First-principles data

r²SCAN+rVV10 predicts that NO adsorbed on bare NiSi(010), in the setting Pnma, whose b is the shortest axis (coverage 0.89 per nm², intact) (remark: the thin slab distorts; the surface is metastable, as it has a lower form; at best metastable, as a reacted form is lower in r2SCAN+rVV10) has a deformation energy of the surface of 0.77 eV, a deformation energy of the adsorbate of 2.52 eV, an interaction energy of the deformed adsorbate and surface of -5.96 eV, a nonlocal dispersion term of the adsorption energy of -0.19 eV, a zero-point energy change on adsorption of 0.06 eV and a highest harmonic wavenumber of the adsorbate of 799 cm-1. r²SCAN+rVV10 predicts that Si at the coincidence interface between Cu(111) and bilayer graphene (a single solute atom per 0.66 nm², 12:13 in-plane cell ratio, misoriented by 16.1°, graphene strained -1.5%/-1.5%) (remark: not checked against measurements; an idealized interface, with no sites tried inside the graphene) has a segregation energy from a substitutional site in bulk Cu (negative if bound) (most stable site) of -0.40 eV.